{"compound": "tetragonal Ga2S2Te", "space_group": "I41md", "method": "DFT (r2SCAN)", "calculated minimum vertical band gap [eV]": 2.592}